- vapor-phase conversion of Zn(C2H5)2 and OH into Zn(C2H4)(C2H5) and H2O by an abstraction mechanism: PW6B95-D3(BJ)//ωB97X-D3(BJ) enthalpy change from reactants to products at 298 K -104.7 kJ mol⁻¹
- gas-phase reaction Al(C2H5)2Cp → Al(C2H5)(CH2)Cp + CH3: ωB97M(2)//PBE0-D3(BJ) (remark: not checked against measurements) molar enthalpy of reaction at 298 K 350.8 kJ mol⁻¹
- gas-phase reaction WO2Br → WO2 + Br: CCSD(T)//PBE0-D3(BJ) (remark: not checked against measurements) molar enthalpy of reaction at 298 K 389.0 kJ mol⁻¹
- vapor-phase conversion of MoOF4 and Al(CH3)3 into MoO(CH3)F3 and Al(CH3)2F by exchange of ligands: PBE0-D3(BJ)//ωB97X-D3(BJ) (remark: not checked against measurements) enthalpy change from reactants to products at 298 K -78.9 kJ mol⁻¹
- vapor-phase conversion of SiHCl3 and Zn(C2H5)2 into SiHCl2CH2CH3 and Zn(C2H5)Cl by exchange of ligands: CCSD(T)//ωB97X-D3(BJ) (remark: not checked against measurements) enthalpy change from reactants to products at 298 K -87.3 kJ mol⁻¹
- the gas-phase reaction ScEt3 + H2O → ScEt2(OH) + C2H6: CCSD(T)//PBE0-D3(BJ) (remark: not checked against measurements) reaction enthalpy change, ΔH_rxn (298 K) -196.9 kJ mol⁻¹
- gas-phase reaction Ti(iPr)Cl3 → TiHCl3 + propene: PBE0-D3(BJ) (remark: not checked against measurements) reaction enthalpy change, ΔH_rxn (298 K) 153.5 kJ mol⁻¹, ΔS(298 K, 1 bar) for the reaction 161 J/(mol K)
- gas-phase reaction Sb(OEt)3 + HF → SbF(OEt)2 + EtOH: PBE0-D3(BJ) (remark: not checked against measurements) reaction enthalpy change, ΔH_rxn (298 K) -37.1 kJ mol⁻¹, ΔS(298 K, 1 bar) for the reaction 31 J/(mol K)
- gas-phase reaction NiO → Ni + O: optB88-vdW//PBE0-D3(BJ) (remark: not checked against measurements; a ground state's spin is unsure) molar enthalpy of reaction at 298 K 460.5 kJ mol⁻¹
- vapor-phase conversion of InF3 and SiH3 into InF2 and SiH3F by an abstraction mechanism: CCSD(T)//ωB97X-D3(BJ) enthalpy change from reactants to products at 298 K -195.9 kJ mol⁻¹
- the gas-phase reaction MoO2Br2 + B(OH)(OSiH3)2 → MoO2(OB(OSiH3)2)Br + HBr, second reactant: a molecular model of boron's hydroxyl; surface modeled: silica: PBE0-D3(BJ)//ωB97X-D3(BJ) (remark: not checked against measurements) enthalpy change from reactants to products at 298 K 27.3 kJ mol⁻¹
- gas-phase addition of SiH4 to WOF4 to form WH(SiH3O)F4: CCSD(T)//ωB97X-D3(BJ) (remark: not checked against measurements) enthalpy change from reactants to products at 298 K 26.9 kJ mol⁻¹
- gas-phase reaction AlH2(CH3O) → AlH3 + HCHO: optB88-vdW//PBE0-D3(BJ) (remark: the same calculation in ωB97M-V missed its lab check) molar enthalpy of reaction at 298 K 215.4 kJ mol⁻¹
- gas-phase reaction ZnH2 → Zn + H2: r2SCAN-D4//PBE0-D3(BJ) (remark: not checked against measurements) reaction enthalpy change, ΔH_rxn (298 K) 5.0 kJ mol⁻¹
- gas-phase reaction Be(OEt)2 → Be(OH)(OEt) + C2H4: CCSD(T)//PBE0-D3(BJ) (remark: not checked against measurements) reaction enthalpy change, ΔH_rxn (298 K) 45.3 kJ mol⁻¹
- gas-phase reaction CH3C(CH3)C(CH3)CH3 → CH3C(CH3)CCH3 + CH3: ωB97M(2)//PBE0-D3(BJ) (remark: not checked against measurements) molar enthalpy of reaction at 298 K 409.7 kJ mol⁻¹
- the gas-phase reaction MoF5 + NH3 → MoF4(NH2) + HF: CCSD(T)//PBE0-D3(BJ) (remark: not checked against measurements) reaction enthalpy change, ΔH_rxn (298 K) -36.4 kJ mol⁻¹
- gas-phase addition of H2O to MoOF4 to form Mo(OH)2F4: PW6B95-D3(BJ)//ωB97X-D3(BJ) (remark: not checked against measurements) enthalpy change from reactants to products at 298 K 37.7 kJ mol⁻¹
- gas-phase reaction Al(CH3CH(CH3)O)(N(CH3)2)2 → AlH(CH3CH(CH3)O)(N(CH3)2) + CH3NCH2: optB88-vdW//PBE0-D3(BJ) (remark: not checked against measurements) molar enthalpy of reaction at 298 K 151.1 kJ mol⁻¹
- gas-phase reaction SiCl3OH → SiCl2O + HCl: PBE0-D3(BJ) (remark: not checked against measurements) molar enthalpy of reaction at 298 K 288.5 kJ mol⁻¹, reaction entropy change, ΔSr, at 298 K and 1 bar 137 J/(mol K)
- vapor-phase conversion of SiHCl3 and CF3 into SiCl3 and CHF3 by an abstraction mechanism: r2SCAN-D4//ωB97X-D3(BJ) enthalpy change from reactants to products at 298 K -55.6 kJ mol⁻¹
- gas-phase reaction Bi(NEtMe)3 + H2O → Bi(NEtMe)2(OH) + HNEtMe: r2SCAN-D4//PBE0-D3(BJ) (remark: not checked against measurements) reaction enthalpy change, ΔH_rxn (298 K) -30.3 kJ mol⁻¹
- the gas-phase reaction LaH3 + H2O → LaH2(OH) + H2: r2SCAN-D4//PBE0-D3(BJ) (remark: not checked against measurements) reaction enthalpy change, ΔH_rxn (298 K) -190.7 kJ mol⁻¹
- gas-phase oxidative addition of H2 to IrCl(CO)2 to form IrH2Cl(CO)2: CCSD(T)//ωB97X-D3(BJ) (remark: the same calculation in ωB97M-V missed its lab check on transition metals' reaction enthalpies) enthalpy change from reactants to products at 298 K -70.0 kJ mol⁻¹
- gas-phase reaction Al(CH3CH(CH2)CH3)2(CH3) → Al(CH3CH(CH2)CH3)2 + CH3: rev-vdW-DF2//PBE0-D3(BJ) (remark: not checked against measurements) molar enthalpy of reaction at 298 K 329.0 kJ mol⁻¹
- gas-phase reaction SbH2(OiPr) → SbH3 + Me2CO: r2SCAN-D4//PBE0-D3(BJ) (remark: not checked against measurements) reaction enthalpy change, ΔH_rxn (298 K) 46.6 kJ mol⁻¹
- gas-phase reaction Al(CH3CH(CH2)CH3)2(Me-amd) → Al(CH3CH(CH2)CH2)(Me-amd) + CH3CH(CH3)CH3, Me-amd: N,N'-dimethylacetamidinate: PBE0-D3(BJ) (remark: not checked against measurements) molar enthalpy of reaction at 298 K 92.3 kJ mol⁻¹, reaction entropy change, ΔSr, at 298 K and 1 bar 155 J/(mol K)
- the gas-phase protolysis SiHCl3 + N2H4 → SiCl3NHNH2 + H2: CCSD(T)//ωB97X-D3(BJ) enthalpy change from reactants to products at 298 K -62.6 kJ mol⁻¹
- gas-phase reaction ZrF4 → ZrF3 + F: optB88-vdW//PBE0-D3(BJ) (remark: not checked against measurements) molar enthalpy of reaction at 298 K 667.8 kJ mol⁻¹
- gas-phase reaction SiCl(CH3)3 + SiH3OSiOSiH3 → Si(CH3)3(SiCl(OSiH3)2), second reactant: a molecular model of a twofold Si, which is a silylene; surface modeled: silica: PBE0-D3(BJ)//ωB97X-D3(BJ) (remark: not checked against measurements) enthalpy change from reactants to products at 298 K -147.3 kJ mol⁻¹
- gas-phase reaction WF6 + Si(CH3)(OSiH3)3 → W(CH3)F5 + SiF(OSiH3)3, second reactant: a molecular model of a methyl; surface modeled: a low-k organosilicate: PBE0-D3(BJ)//ωB97X-D3(BJ) (remark: not checked against measurements) enthalpy change from reactants to products at 298 K 28.9 kJ mol⁻¹
- gas-phase reaction WCl6 + H2 → WHCl5 + HCl: ωB97M-V//PBE0-D3(BJ) (remark: not checked against measurements) reaction enthalpy change, ΔH_rxn (298 K) 54.2 kJ mol⁻¹, free energy change ΔG for the reaction at 298 K, 1 bar 37 kJ mol⁻¹, free energy change ΔG for the reaction at 500 K, 1 bar 25 kJ mol⁻¹, free energy change ΔG for the reaction at 700 K, 1 bar 15 kJ mol⁻¹